Calculated properties

a-GaZnO (Ga:Zn = 5:1), O atom (bonded to 3 Ga at 1.84 to 1.93 Å) (the lower in coupling of 2 such), quenched structure 2, no defects by r²SCAN with semicore states (remark: such values missed their lab check; a learned potential made the glass) → C_Q (e²qQ/h) of ¹⁷O 5.04 MHz
the gas-phase ion-pair formation e⁻ + N2H2 → N2H⁺ + H⁻ + e⁻, parent molecule: diazene by CCSD(T)//ωB97X-D3(BJ) (remark: not checked against measurements) → thermodynamic threshold (T = 0 K) 10.12 eV
SiO₂(101) (α-cristobalite, 4.9 single silanols/nm²), band of the bend of OH bonded to Si (mixed with the motion of the slab's own bonds; the higher in wavenumber of 2 such; one mode per cell) at the reacting site before the step O-H* + SiH3(NiPr2) → O-SiH3* + HNiPr2, cell covering 1.6 square nanometres by GGA-PBEsol (remark: such values missed their lab check in r2SCAN+rVV10) → harmonic normal-mode frequency 990 cm^-1
bare W(110), O atom (in C4H10AlO; bonded to C and Al, and to W of the surface) of reacted AlMe2(OiPr) (split into C4H10AlO (on W) and CH3 (on W)), coverage 0.88 per nm² by PBEsol ΔSCF on r²SCAN+rVV10 geometries (remark: not checked against measurements; other products may be lower) → core-level O 1s binding-energy shift (relative to O bonded to C and Al in gaseous AlMe2(OiPr), after adding the adsorbate-free surface's work function) -0.25 eV
a-InGaZnO₄ cooled at a rate of 3 × 10¹² K/s, O atom (bonded to 1 In, 1 Ga and 2 Zn; to 1 Ga and 2 Zn without the defect; 2.64 Å from the defect) at an O vacancy holding two H (charge 0; as two H on metals; the missing O was bonded to 3 Ga; nearest metals Ga at 1.6 Å, Ga at 2.1 Å, Ga at 2.8 Å, Ga at 2.9 Å and Zn at 3.3 Å) by LAK on r²SCAN geometries (remark: such values missed their lab check; a learned potential made the glass; includes a lasting rearrangement of the glass) → C_Q (e²qQ/h) of ¹⁷O 2.17 MHz
Si dangling bond backed by two C and one N near the nitrided SiO2/4H-SiC(11-20) interface, 0.7 Å into the 4H-SiC from interface 2 by HSE (remark: one site in one model) → total spin magnetic moment (q = 0) 1 μ_B, Si–N bond length, the shortest bond of the Si atom, in charge state 0 1.78 Å, net atomic charge on the Si atom from IAO population analysis, charge state 0 0.86 e, largest Hirshfeld-projected spin on any one atom, an Si atom, charge state 0 0.60 μ_B
diamond cubic elemental silicon (Fd3̄m, cubic), (Zn_Si + Zn_Si) complex, charge +1, spin 1/2, about C2h symmetry, nucleus: Si with 4 Si at 2.34 to 2.36 Å, 2.34 Å from the atom with the most spin, mean of 4 alike by PBEsol on HSE06 geometries (remark: probably depends on the cell's size; sensitive to the k-mesh) → ∫(ρ↑ − ρ↓) dV over the atom's Voronoi cell 0.012 electrons
aqueous cleavage of the Si-O bond of Si(OSiH3)F2-OSiH3 (a cluster model of SiO2) by water (helped by acetic acid), associative pathway, 3 additional explicit waters, etchant concentration 1 mol/L by PBE0-D3(BJ)/SMD//B3LYP-D4 (remark: this method missed its lab check) → ΔG of the reactant complex vs. separated reactants (25 °C) 30.5 kJ/mol, Gibbs free energy of the first transition state (Si-O bond formation) relative to the separated reactants at 25 °C 50.1 kJ/mol, relative free energy ΔG of the adduct IM1 at 25 °C (separated reactants taken as zero) 27.3 kJ/mol, Gibbs free energy of TS2 (2 H transfers) relative to the separated reactants at 25 °C 41.6 kJ/mol, Gibbs free energy of the second intermediate (adduct) relative to the separated reactants at 25 °C 31.2 kJ/mol, G(TS3, H transfer) − G(isolated reactants) at 25 °C 39.5 kJ/mol
cymene adsorbed on Ru(10-11), cymene: p-cymene by detailed balance with unit sticking on optB88-vdW//rev-vdW-DF2 (remark: the same calculation in rev-vdW-DF2 missed its lab check on binding energies) → log10 of the desorption rate constant in s⁻¹ at 200 °C -10.9, log10 of the desorption rate constant in s⁻¹ at 300 °C -5.6, log10 of the desorption rate constant in s⁻¹ at 400 °C -1.9
short-circuited VN(111)/ZrO₂(111)/VN(111) capacitor with a ferroelectric Pca2_1 film and N-terminated electrodes, 6 cation planes thick, rock-salt VN strained to fit the film, abrupt single-domain model, polarization counted from cubic fluorite, at the interface that the polarization points toward by r²SCAN+rVV10 (remark: not checked against measurements; the electrode is strained by up to 6.5%; an electrode reconstructed) → density of atomic contacts across the interface between film-side Zr and electrode-side V 13.1 per nm², closest Zr(film)···V(electrode) contact 3.02 Å, average Zr–V contact length (Zr in the film, V in the electrode) 3.29 Å
gas-phase reaction CoCp(CO) + Si(OH)2(OSiH3)2 → CoH(OSi(OH)(OSiH3)2)Cp(CO), second reactant: a molecular model of a geminal silanol; surface modeled: silica by transition-state theory with Eckart tunneling on r²SCAN-D4//ωB97X-D3(BJ) (remark: not checked against measurements; needs a change of spin, so may be far slower) → log10 of the high-pressure-limit rate constant (cm³ molecule⁻¹ s⁻¹) for the singlet pathway at 100 °C -21.5, log10 of the high-pressure-limit rate constant (cm³ molecule⁻¹ s⁻¹) for the singlet pathway at 200 °C -20.7, log10 of the high-pressure-limit rate constant (cm³ molecule⁻¹ s⁻¹) for the singlet pathway at 300 °C -20.1, log10 of the high-pressure-limit rate constant (cm³ molecule⁻¹ s⁻¹) for the singlet pathway at 400 °C -19.7
Σ3 (112)[1-10] symmetric tilt grain boundary in CsCl-type RuAl by r²SCAN (remark: not checked against measurements) → work of separation per unit area 4.86 J m-2
β-Si3N4 (P63/m), Re on Si's site, net spin 0 μB at charge -3 and 1 μB at charge -4 by HISS (remark: one charge is never the lowest (negative U); an unsure charge correction; such values missed their lab check) → vertical excitation energy from the defect level to the CBM, initial charge state -4 2.18 eV, vertical emission energy for radiative capture of a hole by the defect in charge state -4 4.44 eV
gaseous SiCl3(OH), name: trichloro(hydroxy)silane by ωB97M-V//ωB97X-D3(BJ) (remark: not checked against measurements) → vertical ionisation energy (VIE) 11.77 eV, adiabatic ionisation energy 11.18 eV, adiabatic EA 0.41 eV, anion vertical electron detachment energy (VEDE) 2.70 eV
interstitial O in amorphous In-Ga-Zn oxide (In:Ga:Zn = 5:1:6), at a site where it rests at charge 0 as a peroxide ion, with O bonded to Zn at 2.00 Å, In at 2.18 Å, and O bonded to Zn at 2.05 Å, In at 2.20 Å, In at 2.34 Å, Fermi level at the conduction band minimum, against ½O2 by HSE06 (relaxed in HSE06) (remark: a learned potential made the glass; not checked against measurements, and a related check on crystals missed; one site in one model; includes a lasting rearrangement of the glass) → energy required to form the defect in charge state -1 0.46 eV, energy required to form the defect in charge state -2 -0.81 eV
BN (F-43m), interstitial Mg by r²SCAN → magnesium Bader net charge at a total defect charge of +2 1.66 e, magnesium Bader net charge at a total defect charge of +1 1.66 e, magnesium Bader net charge at a total defect charge of 0 1.67 e
sulfur replacing one host atom in the outermost plane of the copper (110) surface by rev-vdW-DF2 (remark: metastable, as the impurity lies lower away from the site) → h_S above the clean-surface top atomic plane 0.04 Å, distance of S from the ideal lattice position 0.04 Å, minimum S–Cu interatomic distance 2.50 Å, Bader charge of the sulfur atom -0.65 e, Δr_max (host atoms) 0.05 Å
tetragonal (P42/nmc) Hf₀.₅Zr₀.₅O₂:Y with Y at a cation-site fraction of 6.25% and compensating V_O at an O-site fraction of 1.56%, on a (111) polar-phase template at +2% epitaxial strain, in its own energetically favored orientation, one Hf₁₅Zr₁₅Y₂O₆₃ quasirandom configuration by GGA-PBEsol (remark: not checked against measurements; the tetragonal cell is distorted, and is tetragonal only on average) → ε_∞ (mean) 5.24
gas-phase dissociative electron attachment e⁻ + TeMe(SiH3) → Te(SiH3)⁻ + CH3 by PBE0-D3(BJ)//ωB97X-D3(BJ) (remark: not checked against measurements) → thermodynamic threshold (T = 0 K) -0.15 eV
glassy HfSiO₄, reaction Si-O + H2 → Si-H + H-O of one molecule with one Si-O bond, one reaction site chosen for a low transition state: 1.59 Å bond, attacked Si 4-fold coordinated by O, leaving O linked to 1 Si and 1 Hf at 103° from the bond by r²SCAN+rVV10 (remark: a learned potential made the glass) → ZPVE contribution to the reactant-complex energy (w.r.t. the infinitely separated molecule and glass) 0.10 eV
sinoite (disilicon dinitride oxide), (O_N + Hᵢ) complex, charge +1, spin 1/2, about C1 symmetry, nucleus: N with 3 Si at 1.72 to 1.73 Å, 2.52 Å from the atom with the most spin by HSE (remark: this charge is never the stable one) → isotropic part of the nitrogen-14 hyperfine tensor 6.40 MHz, axial part b of the ¹⁴N hyperfine interaction (A∥ = a_iso + 2b) 2.05 MHz, quadrupolar coupling constant C_Q for nitrogen-14 -2.20 MHz, η 0.05, ∫(ρ↑ − ρ↓) dV over the atom's Voronoi cell 0.033 electrons, s-orbital spin population in the atom's PAW sphere 0.003 electrons
reactant complex of the gas-phase ligand exchange Pt(acac)2 + Zn(C2H5)2 → Pt(C2H5)(acac) + Zn(C2H5)(acac), singlet; acac: acetylacetonate by ωB97X-D3(BJ) → relative entropy at 298 K and 1 bar (vs. separated reactants) -168.4 J/(mol K), Hirshfeld fragment charge (first reactant) 0.25 e
a shorted capacitor of wurtzite ZnO (0001) between O-ended RuO2(101) electrodes, 8 cation planes thick, rutile RuO2 strained to fit the film, abrupt single-domain model by LDA on r²SCAN+rVV10 geometries (remark: the same calculation in r2SCAN+rVV10 missed its lab check; carriers spilled into the film in r2SCAN+rVV10, so barriers and fields reflect a pinned band edge, not the interface; includes any change in the interface's bonding) → change in the interfacial barrier E_C − E_F on ferroelectric switching (P away from minus toward the electrode) 1.08 eV
GaSb model cluster GaCl₂(H₂O)-SbH₂ at the third transition state of its gallium–antimony bond cleavage by HF in aqueous medium, 3 further explicit waters, etchant at 1 mol/L, a path on which the metal first binds the new group; at this point: Ga-Sb breaks by ωB97M-V/SMD//B3LYP-D4 → Ga–Sb(leaving group) Wiberg bond index 0.46, IAO charge on the central Ga atom 0.95 e, IAO charge on the leaving Sb 0.54 e